Calculations on monoclinic VHfSi<sub>2</sub>O<sub>7</sub> [C2] with GGA-PBEsol yield a bulk modulus of 161 GPa.
With rVV10, we obtain for orthorhombic BiLi<sub>4</sub>K<sub>2</sub>As [Pmm2] a bulk modulus of 18 GPa.
Calculations on rhombohedral Sn<sub>4</sub>Cu<sub>2</sub>Pd [R-3m] with SevenNet-0 (machine-learned potential) yield a bulk modulus of 71 GPa.
With PET-OMat-S (machine-learned potential), we obtain for tetragonal InLa<sub>2</sub>BaN [P4/mmm] a bulk modulus of 47 GPa.
With PET-OMAD-S (machine-learned potential), we obtain for tetragonal Ru<sub>3</sub>Ta<sub>2</sub>Ti [P4/mmm] a bulk modulus of 240 GPa.
Calculations on cubic ZnCuHfMg [F-43m] with SevenNet-l3i5 (machine-learned potential) yield a bulk modulus of 104 GPa.
Calculations on monoclinic In<sub>6</sub>As<sub>2</sub>Se<sub>3</sub>S [C2] with r2SCAN meta-GGA yield a bulk modulus of 64 GPa.
Calculations on TaV3Mo4 [Pmmm] with PET-OMat-S (machine-learned potential) yield a bulk modulus of 217 GPa.